Calculated properties

Compound & Space group & Case & Theory & Remark & Result \\
\hline
Se on W's site in free-standing monolayer 2H-WSe2 & - & - & r2SCAN+rVV10+SOC & an unsure charge correction; such values missed their lab check & charge-state transition level (-1/-2) referenced to the VBM 2.00 eV; charge-state transition level (-1/-2) under the CBM -0.59 eV; charge-state transition energy E(-1/-2) on the absolute vacuum scale -3.09 eV \\
4H-SiC & - & substitutional lead on the carbon site, lattice site of multiplicity 2 and Wyckoff letter b, bonded to 4 Si, bond lengths averaging 1.88 Å & r2SCAN with HSE06 band edges & spin-orbit coupling matters here, and is left out; an unsure finite-size correction; the host's gap may be too narrow & charge-state transition level (+3/+2) referenced to the VBM 0.44 eV; charge-state transition level (+3/+2) under the CBM 2.70 eV \\
ScAl7N8 & Cm & substitutional titanium on the scandium site, ordered phase of the alloy & r2SCAN with HSE06 band edges & less sure for a partly filled d or f shell; the host's gap may be too narrow; this method missed its lab check & charge-state transition level (+1/0) referenced to the VBM 4.14 eV; charge-state transition level (+1/0) under the CBM 1.20 eV; charge-state transition level (0/-1) referenced to the VBM 5.18 eV; charge-state transition level (0/-1) under the CBM 0.17 eV \\
BN & F-43m & substitutional iron on the boron site & HSE06 hybrid DFT & less sure for a partly filled d or f shell; the host's gap may be too narrow; this method missed its lab check & charge-state transition level (+1/0) referenced to the VBM 1.46 eV; charge-state transition level (+1/0) under the CBM 4.33 eV; charge-state transition level (0/-1) referenced to the VBM 3.23 eV; charge-state transition level (0/-1) under the CBM 2.56 eV \\
interstitial oxygen in amorphous indium gallium zinc oxide (In:Ga:Zn = 3:2:1) & - & at a site where it rests at charge 0 as a peroxide ion, with O bonded to In at 2.11 Å, In at 2.34 Å, In at 2.56 Å, and O bonded to In at 2.17 Å, In at 2.26 Å, In at 2.31 Å & HSE06 hybrid DFT & a learned potential made the glass; not checked against measurements, and a related check on crystals missed; one site in one model; includes a lasting rearrangement of the glass & charge-state transition level (0/-2) referenced to the VBM 1.52 eV \\
Ge & - & monovacancy, total spin moment of 1 μB in the -1 charge state and 2 μB in the -2 charge state, with a metastable structure in the -1 charge state & HISS & the spin is unsure; this method missed its lab check & charge-state transition level (-1/-2) referenced to the VBM 0.59 eV; charge-state transition level (-1/-2) under the CBM 0.48 eV \\
HfO2 & Pca21 & Cr on Hf's site & r2SCAN with HSE06 band edges & less sure for a partly filled d or f shell; the host's gap may be too narrow; this method missed its lab check & charge-state transition level (+2/+1) referenced to the VBM 0.84 eV; charge-state transition level (+2/+1) under the CBM 5.24 eV; charge-state transition level (+1/0) referenced to the VBM 1.36 eV; charge-state transition level (+1/0) under the CBM 4.72 eV; charge-state transition level (0/-1) referenced to the VBM 1.97 eV; charge-state transition level (0/-1) under the CBM 4.12 eV \\
GaN & - & substitutional gold on the gallium site, spin-polarized, total moment 1 μB at charge state -1 and 0 μB at charge state -2 & HISS & this method missed its lab check & charge-state transition level (-1/-2) referenced to the VBM 2.59 eV; charge-state transition level (-1/-2) under the CBM 1.46 eV \\
cubic diamond (C) & - & sulfur on a lattice site & r2SCAN with HSE06 band edges & an unsure finite-size correction; the host's gap may be too narrow & charge-state transition level (+2/+1) referenced to the VBM 2.55 eV; charge-state transition level (+2/+1) under the CBM 2.75 eV \\
beta-Si3N4 & P63/m & tantalum at an interstitial site, most favourable atomic arrangement for each defect charge & HSE06 hybrid DFT & not checked against measurements & charge-state transition level (+1/0) referenced to the VBM 3.73 eV; pressure coefficient of ε(+1/0) − EV 1 meV/GPa; pressure coefficient of the (+1/0) transition level relative to the conduction band, as depth below the CBM 13 meV/GPa \\
polar orthorhombic ZrO2 & - & platinum at an interstitial site & HSE06 hybrid DFT & a lower state may be missing; the guest may have taken a host atom's site; spin-orbit coupling matters here, and is left out; less sure for a partly filled d or f shell; the carriers may be the host's own; a charge may not be stable; the host's gap may be too narrow; this method missed its lab check & charge-state transition level (-2/-4) referenced to the VBM 5.18 eV; charge-state transition level (-2/-4) under the CBM 0.34 eV \\
trigonal Te & P3121 & tantalum at an interstitial site & HSE06 hybrid DFT & an unsure finite-size correction; a lower state may be missing; spin-orbit coupling matters here, and is left out; less sure for a partly filled d or f shell; a charge may not be stable; this method missed its lab check & charge-state transition level (+3/+2) referenced to the VBM 0.09 eV; charge-state transition level (+3/+2) under the CBM 0.64 eV \\
InGaZnO4 & P2/m & vacancy of Ga next to a vacancy of O, with its cations ordered, on the O site with 2 Ga + 2 Zn neighbours at a mean 1.99 Å, net spin 1 μB at charge 0 and 0 μB at charge -1 & r2SCAN meta-GGA & this method missed its lab check & charge-state transition level (0/-1) referenced to the VBM 0.53 eV; charge-state transition level (0/-1) under the CBM 1.26 eV \\
2H-MoS2 & P63/mmc & substitutional arsenic on the molybdenum site & G0W0@r2SCAN + r2SCAN+rVV10 relaxation energies & not converged with the cell's size; not checked against measurements & charge-state transition level (0/-1) referenced to the VBM 0.36 eV \\
rutile (TiO2) & - & substitutional lithium on the titanium site & HSE06 hybrid DFT & the host's gap is unsure & charge-state transition level (+1/0) referenced to the VBM 0.70 eV; charge-state transition level (+1/0) under the CBM 2.70 eV \\
zircon-type ZrSiO4 & - & substitutional indium on the zirconium site & DD-RSH-CAM & a lower state may be missing; a charge may not be stable; the carriers may be the host's own; this method missed its lab check & charge-state transition level (+1/0) referenced to the VBM 1.52 eV; charge-state transition level (+1/0) under the CBM 6.46 eV \\